N on O's site in Ge2ON2 [Cmc21] was studied in r²SCAN with HSE06 band edges, where its unpaired electrons (charge 0) equals 1 and its unpaired electrons (charge -1) equals 0.00.
Within r²SCAN+rVV10 with HSE06 band edges, substitutional barium on the rubidium site in rock-salt rubidium hydride (remark: further charges may be stable) is found to have a unpaired electrons (charge +1) of 0.00 and a unpaired electrons (charge 0) of 1.
Within r²SCAN with HSE06 band edges, substitutional nitrogen on the sulfur site in LaBiCu2O2S2 [P4mm] (site at 0 0 0.51, multiplicity 1, Wyckoff letter a) is found to have a unpaired electrons (charge +1) of 0.00, a unpaired electrons (charge 0) of 1 and a unpaired electrons (charge -1) of 0.00.
Interstitial lanthanum in La4Zr3O12 [P1] was studied in r²SCAN with HSE06 band edges, where its unpaired electrons (charge +3) equals 0.00, its unpaired electrons (charge +2) equals 1, its unpaired electrons (charge +1) equals 0.00, its unpaired electrons (charge -1) equals 2, its unpaired electrons (charge -2) equals 1 and its unpaired electrons (charge -3) equals 0.00.
Within r²SCAN with HSE06 band edges, Si on Ga's site in Sr3Ga2P4 [C2/c] is found to have a unpaired electrons (charge +1) of 0.00, a unpaired electrons (charge 0) of 1 and a unpaired electrons (charge -1) of 0.00.
N on O's site in CrVO4-type InPO4 [Cmcm] (site 8g at 0.24 0.47 0.25) was studied in r²SCAN with HSE06 band edges, where its unpaired electrons (charge 0) equals 1 and its unpaired electrons (charge -1) equals 0.00.
Within r²SCAN with HSE06 band edges, substitutional beryllium on the boron site in PbB4O7 (lead tetraborate) [Pmn21] (4b site (0.25, 0.82, 0.97)) (remark: further charges may be stable) is found to have a unpaired electrons (charge 0) of 1 and a unpaired electrons (charge -1) of 0.00.
Substitutional sulfur on the oxygen site in Cs3IO5 [Cmcm] (at (x, y, z) = (0.19, 0.75, 0.25), Wyckoff 8g) was studied in r²SCAN with HSE06 band edges (remark: further charges may be stable), where its unpaired electrons (charge +1) equals 1 and its unpaired electrons (charge 0) equals 0.00.
Sb vacancy in RhSbAs [P21/c] was studied in r²SCAN with HSE06 band edges, where its unpaired electrons (charge 0) equals 1.
Within r²SCAN with HSE06 band edges, the hydrogen interstitial in KC3O4N3 [C2/m] is found to have a unpaired electrons (charge +1) of 0.00 and a unpaired electrons (charge 0) of 1.
Within r²SCAN with HSE06 band edges, substitutional aluminum on the magnesium site in tetragonal barium magnesium disilicate is found to have a unpaired electrons (charge +1) of 0.00, a unpaired electrons (charge 0) of 1 and a unpaired electrons (charge -1) of 0.00.
Within r²SCAN with HSE06 band edges, interstitial yttrium in Y2Mo3O12 (yttrium molybdate) [Pba2] (remark: further charges may be stable) is found to have a unpaired electrons (charge +3) of 0.00 and a unpaired electrons (charge +2) of 1.
Within r²SCAN+rVV10 with HSE06 band edges, N vacancy in C10H14N8O4S2 [P21/c] (site 4e at 0.04 0.16 0.6) (remark: further charges may be stable) is found to have a unpaired electrons (charge +1) of 0.00, a unpaired electrons (charge 0) of 1 and a unpaired electrons (charge -1) of 0.00.
Interstitial tin in Sr2Sn [Pnma] was studied in r²SCAN with HSE06 band edges, where its unpaired electrons (charge +1) equals 1, its unpaired electrons (charge -1) equals 1 and its unpaired electrons (charge -2) equals 0.00.
A single vacancy in type-II clathrate germanium (site at 0.12 0.12 0.12, multiplicity 8, Wyckoff letter a) was studied in r²SCAN with HSE06 band edges (remark: In silicon so small a cell misses the pairing of the vacancy's bonds, so +1 comes out stable, which it isn't, and in r2SCAN the levels were 0.4 eV off), where its unpaired electrons (charge +2) equals 0.00, its unpaired electrons (charge +1) equals 1, its unpaired electrons (charge 0) equals 0.00 and its unpaired electrons (charge -1) equals 1.
Eu on Ba's site in BaAl(BO3)F2 [P-62c] was studied in r²SCAN with HSE06 band edges (remark: further charges may be stable), where its unpaired electrons (charge +1) equals 6, its unpaired electrons (charge 0) equals 7 and its unpaired electrons (charge -2) equals 7.